| Crystal | Symmetry | Case | Theory | Result |
|---|---|---|---|---|
| Al₂Zn₂O₅ | I2₁2₁2₁ | - | r2SCAN | total magnetic moment per atom 0.00 μ_B/atom |
| PaSc3OsPt3Sb4 | R3m | - | r2SCAN | density ρ 10.14 g/cm³; energy above the convex hull of competing phases 62 meV atom⁻¹; E_coh 5.52 eV/atom |
| MnFeSe2I | C2/m | - | r2SCAN+rVV10 | site magnetic moment (max.) 4.33 μB; magnetisation μ0M 0.00 T; energetic preference for ferromagnetism over the lowest-lying alternative ordering -252 meV per magnetic atom |
| Al₃MnC₃ | R3m | double counting: fixed, bands: r2scan, kelvin: 600 | r2SCAN+DMFT at 600 K with a fixed double counting, paramagnetic | energy gap from paramagnetic DMFT 0.0 eV; largest PM-state long-lived site magnetic moment along one axis calculated with DMFT 1.22 μB; largest equal-time local moment ⟨m_z²⟩^(1/2) from dynamical mean-field theory (DMFT) 2.19 μB |
| W₄TiSiB₂ | I4/mcm | - | the RPA on formation and cohesion (on r2SCAN's orbitals) | RPA atomization energy per atom 7.19 eV/atom |
| HgAlSiSb3 | P3m1 | - | r2SCAN+rVV10 | total magnetic moment per atom 0.00 μ_B/atom |
| Hg4SiO4 | P-1 | - | r2SCAN+rVV10 | ΔHf -1.22 eV/atom |
| Ti₂HfN₄ | C2/m | - | r2SCAN | ΔHf -1.72 eV/atom |